Computed values

Crystal, Symmetry, System, Functional, Remark, Result
zirconium nitride, #225, "randomly distributed substitutional Al on Zr sites, c = 12.0/100 per lattice site, or 24% relative to Zr sites only", GGA-PBEsol, -, d_min(Al–Al) 2.95 angstrom; minimum Al–Zr nearest-neighbor distance 3.04 angstrom; minimum Al–N nearest-neighbor distance 1.99 angstrom; d_min(Zr–Zr) 3.09 angstrom; minimum Zr–N nearest-neighbor distance 2.19 angstrom; d_min(N–N) 2.78 angstrom
Rh(111) with 6.0 Cl per nm² on its terrace, -, "etch step *RhCl2 + *Cl → RhCl3(g) (the Rh is an adatom, and takes Cl from the terrace), 0.99 nm² cell", RPBE//r2SCAN+rVV10, not checked against measurements; another form of the site takes a further ligand with no barrier; its electronic state is in doubt; r2SCAN+rVV10's magnetism here may be an artefact; the open-shell product is less sure, energy of reaction with the products at infinite separation 1.33 eV